Simulation summary

At the r2SCAN on r2SCAN+rVV10 geometries level, a surface Sn atom (bonded to 5 O, and to F of the adsorbate; 1.5 Å below the adsorbate-free surface's top heavy atom) beside reacted MoF6 (split into F5Mo (on O and Sn) and F (on Sn)) on bare rutile SnO2(110) (coverage 0.78 per nm²) (remark: other products may be lower; less sure, as electrons probably drifted into a level that the hole pulls down) shows a Bader charge of Sn with the core hole (hole charge included) of 2.88 e. According to r²SCAN, a Sn(Si) center in trimolybdenum silicide (Pm-3n) has a partial charge on tin from Bader analysis of -0.31 e, a Sn site moment, m(Sn) of 0 μB, a defect relaxation volume of 8.0 Å3 and a minimum Sn-Mo distance of 2.80 Å.